First-principles data

| Compound | Symmetry | System | Theory | Remark | Result |
|---|---|---|---|---|---|
| zinc-blende boron nitride | - | substitutional Mg impurity at the B site, total spin moment of 1 μB in the 0 charge state and 0 μB in the -1 charge state | HSE | from an extrapolated curve; such barriers missed their lab check, and real ones can be far lower | height of the crossing point above the initial-state minimum in the configuration coordinate diagram, hole capture at q = -1 0.07 eV; Marcus barrier for hole capture in charge state -1 0.03 eV |
| gaseous Mn(CF3)(CO)5 | - | name: pentacarbonyl(trifluoromethyl)manganese | ωB97M-V without VV10//ωB97X-D3(BJ) | not checked against measurements | orientationally averaged static electronic polarizability 17.0 Å³ |
| adsorbate-free Rh(111) | - | Cl atom (in Cl2OW; bonded to W) of reacted WOCl4 (split into Cl2OW (on Rh) and 2 × Cl (on Rh)), adsorbed at a surface density of 1.01 × 10¹⁴ per cm² | RPBE ΔSCF on r2SCAN+rVV10 geometries | its lab check passed, but had no case like this; other products may be lower | EB(Cl 2p3/2) (EF = 0, calibrated to one experimental line) 198.72 eV |
| monoclinic HfO2 | P21/c | Ti on Hf's site next to interstitial N, net spin 1 μB at charge 0 and 0 μB at charge -1 | DD-r2SCAN + one-dimensional multiphonon theory with HSE06 coupling | one charge is never the lowest (negative U); the host also self-traps holes; from an extrapolated curve; other routes probably dominate; depends on where the coupling is taken; such values missed their lab check badly, and real capture can be far faster | hole capture cross-section σp at 300 K via direct multiphonon emission, defect charge q = -1 before capture 1.2e-21 cm² |
| the transition state for diffusion of F into the Nb(110) surface | - | 1.6 F atoms/nm², between its most stable site up to 2.15 Å deep and that 2.15 to 4.3 Å deep | rev-vdW-DF2 | - | vertical position of F above the clean surface's outermost atoms -2.32 Å; minimum F–Nb interatomic distance 2.07 Å; QTAIM charge of F -0.87 e |
| bare Co(0001) | - | ordered monolayer of the carboxylic acid C13H23F3O2 (R-COOH → RCOO* + ½ H2, R = 12,12,12-trifluorododecyl), 3.17 molecules per nm², 1 per cell | optB88-vdW on rev-vdW-DF2 geometries | not checked against measurements; noisy by about 0.05 eV | bare-substrate work function 5.24 eV |
| α-cristobalite SiO2(101) with 4.9 single silanols per nm² | - | etch step (*O)3Si(OH) + HF(g) + NH3(g) → (*O)3SiF + H2O(g) + NH3(g) (HF replacing OH, with NH3 as the proton's relay), 1.63 nm² cell | ωB97M-V//r2SCAN+rVV10 with a CCSD(T) cluster correction | r2SCAN+rVV10 missed its lab check on barriers; a higher saddle may lie on the way; the saddle covers only a later part of the step | transition state energy with respect to the separated reactants -0.46 eV |
| indium zinc oxide (amorphous, 2 In per 1 Zn) | - | In atom (neighbours O at 2.11, 2.11, 2.18, 2.19 and 2.32 Å; H at 1.97 Å; nearest metal In at 3.22 Å; 1.97 Å from the defect) at an O vacancy holding one H (charge -1; as H on metal; the missing O was bonded to 3 In; nearest metals In at 1.7 Å, In at 2.3 Å, In at 2.5 Å, In at 3.0 Å and In at 3.0 Å) | r²SCAN | not checked against measurements; a learned potential made the glass; the structure isn't a minimum in HSE06; it may ionize in a larger cell; metals trap two of the electrons, and in HSE06 such forms are almost never as stable as charge +1; without the cell's charged background, about 0.2 eV higher per unit of positive charge; with the core hole its sign may differ | initial-state In 1s core-level binding energy shift relative to the In average in the defect-free film 0.15 eV; In 1s BE shift (initial state only, same atom, defective minus pristine) -0.35 eV |
| indium gallium oxide (amorphous, 1 In per 1 Ga) | - | O atom (bonded to 1 In and 2 Ga; 3.41 Å from the defect) at interstitial H (charge -1; as a hydroxyl; nearest metals Ga at 2.3 Å, Ga at 2.6 Å, In at 2.6 Å, Ga at 2.7 Å and In at 2.7 Å) | r²SCAN | not checked against measurements; a learned potential made the glass; metals trap two of the electrons, and in HSE06 such forms are almost never as stable as charge +1; includes a lasting rearrangement of the glass; without the cell's charged background, about 0.2 eV higher per unit of positive charge; with the core hole its sign may differ | initial-state O 1s core-level binding energy shift relative to the O average in the defect-free film 0.39 eV; O 1s BE shift (initial state only, same atom, defective minus pristine) -0.11 eV |
| PtAl2 (platinum dialuminide) | Fm-3m | vacancy-mediated K diffusion, Al-site species + V_Al pair, chemical-potential range cut off by elemental precipitation or spontaneous vacancies, stability against other compounds not imposed | PBEsol on r2SCAN geometries | the same calculation in r2SCAN missed its lab check; diffusion in real samples may be far faster | diffusion activation energy at the equilibrium vacancy concentration under Pt-rich conditions 1.32 eV; diffusion activation energy at the equilibrium vacancy concentration under Al-rich conditions 2.62 eV |
| reaction ZrCp2Cl2* + AlI3* → ZrCp2Cl* + AlClI3* on Al-terminated D023-ZrAl3(110) | - | - | harmonic transition-state theory on optB88-vdW//rev-vdW-DF2 | the same calculation in rev-vdW-DF2 missed its lab check on barriers; a lower minimum lies just before the saddle; only an estimate, as no saddle converged; further bonds break past the saddle | log10 of the site-normalized forward rate constant in s⁻¹ at unit coverages, 200 °C 7.8; log10 of the site-normalized forward rate constant in s⁻¹ at unit coverages, 300 °C 8.7; log10 of the site-normalized forward rate constant in s⁻¹ at unit coverages, 400 °C 9.2 |
| (111) facet of In2O3 in the bixbyite structure, hydroxylated to 3.4 bridging OH per nm² | - | surface In atom (bonded to 5 O, and to O of the adsorbate; 1.3 Å below the adsorbate-free surface's top heavy atom) beside reacted acetylacetone (enol) (split into C5H7O2 (on In) and H (on O)), adsorbed at a surface density of 0.56 × 10¹⁴ per cm² | r2SCAN+rVV10 | other products may be lower | min. In-O bond distance 2.10 Å; longest In–O bond length 2.36 Å; r(In_surf–O_ads) 2.24 Å |
| wurtzite gallium nitride | - | complex of a substitutional Mn impurity at the Ga site and a substitutional Ge impurity at the Ga site, charge 0, spin 5/2, about C1 symmetry, nucleus: Ga with 4 N at 1.91 to 1.96 Å, 3.18 Å from the atom with the most spin, the lower in isotropic coupling's size of 2 such | r2SCAN on HSE06 geometries | the isotropic part lacks core polarization; in a test radical the isotropic part was over 25% off the all-electron value | Fermi contact term for ⁶⁹Ga 10.3 MHz; Ga-69 dipolar hyperfine constant A_dip (A∥ = A_iso + 2A_dip) 0.62 MHz |
| orthorhombic antipolar Hf0.5Zr0.5O2 (space group No. 61, Pbca) containing uncompensated oxygen vacancies on 3.12% of the O sublattice | - | εxx = εyy = 0% referred to the polar phase's (111) plane, this phase's own lowest-energy orientation, one SQS realization, Hf16Zr16O62 | HSE06 on r2SCAN+rVV10 geometries | not checked against measurements | energy relative to the polar orthorhombic Pca2_1 film -12.7 meV per formula unit |
| bare tetragonal SrTiO3(001), SrO-ended | - | ordered monolayer of C6H6O (R-OH → RO* + H*, R = phenyl, H* on a surface anion), 2-molecule cell, 2.2 molecules/nm² | BEEF-vdW on rev-vdW-DF2 geometries | not checked against measurements | energy of reaction per attached molecule starting from the unfunctionalised substrate and the gas (negative if downhill) -1.86 eV |
| gas-phase reaction Mo(OH)3F3 + H2O → Mo(OH)4F2 + HF | - | - | PW6B95-D3(BJ)//ωB97X-D3(BJ) | the same calculation in ωB97M-V missed its lab check on transition metals' reaction enthalpies | ΔrH(298 K) 22.8 kJ mol⁻¹ |